Calculated properties

Q: What does optB88-vdW on rev-vdW-DF2 geometries give for an ordered monolayer of the phosphonic acid C4H11O3P (R-PO(OH)2 → RPO3H* + ½ H2, R = butyl) on bare Cu(110) surface (molecules packed at 3.72 per nm², 1 to a cell) (remark: not checked against measurements; noisy by about 0.05 eV)?
A: The work function of the uncoated surface is 4.75 eV.

Q: What does optB88-vdW on rev-vdW-DF2 geometries give for an ordered monolayer of the thiol C10H5F17S (R-SH → RS* + ½ H2, R = 1H,1H,2H,2H-perfluorodecyl) on bare Pd(111) surface (molecules packed at 3.05 per nm², 1 to a cell) (remark: not checked against measurements; r2SCAN+rVV10's magnetism here may be an artefact; noisy by about 0.05 eV)?
A: The work function of the uncoated surface is 5.59 eV.

Q: What does optB88-vdW on rev-vdW-DF2 geometries give for an ordered monolayer of the amine C10H6F17N (R-NH2 → RNH2*, R = 1H,1H,2H,2H-perfluorodecyl) on bare Ru(0001) surface (molecules packed at 3.17 per nm², 2 to a cell) (remark: not checked against measurements; noisy by about 0.05 eV)?
A: The work function of the uncoated surface is 5.32 eV.

Task: estimate the optB88-vdW on rev-vdW-DF2 geometries result for an ordered monolayer of the phosphonic acid C11H25O4P (R-PO(OH)2 → RPO3H* + ½ H2, R = 11-hydroxyundecyl) on bare Pt(111) surface (molecules packed at 5 per nm², 1 to a cell) (remark: not checked against measurements; noisy by about 0.05 eV).
Answer: work function of the uncoated surface 5.99 eV